Within r²SCAN+rVV10, a top Ga atom (originally bonded to 5 F) carrying 1 hfac (the surface has 1 F fewer) on GaF3(01-12), fivefold site (2.01 nm² slab cell) is found to have a Bader partial charge on the gallium atom of 2.24 e, a Σq_Bader over the ligands of -0.65 e, a Ga atom outward displacement of 0.20 Å, a shortest bond length between the Ga atom and the surface of 1.86 Å and a Nb(Ga–surface), remaining of 5. A top Ga atom (originally bonded to 3 F and 2 O) carrying 1 OH (the surface has 1 F fewer) on β-Ga2O3(010) slab with a fluorinated surface holding 11.6 F per nm² (1.37 nm² slab cell) was studied in r²SCAN+rVV10 (remark: the surface is metastable, as it has a lower form), where its Bader partial charge on the gallium atom equals 2.07 e, its Σq_Bader over the ligands equals -0.60 e, its Ga atom outward displacement equals 0.01 Å, its shortest bond length between the Ga atom and the surface equals 1.86 Å and its Nb(Ga–surface), remaining equals 4. A top Ga atom (originally bonded to 3 N and 3 F) carrying 2 Cl (the surface has 2 F fewer) on GaN(0001), with three F for every four top Ga atoms (1.40 nm² slab cell) was studied in r²SCAN+rVV10 (remark: the polar slab has an unscreened field), where its Bader partial charge on the gallium atom equals 1.79 e, its Σq_Bader over the ligands equals -1.16 e, its Ga atom outward displacement equals -0.09 Å, its shortest bond length between the Ga atom and the surface equals 1.94 Å and its Nb(Ga–surface), remaining equals 4.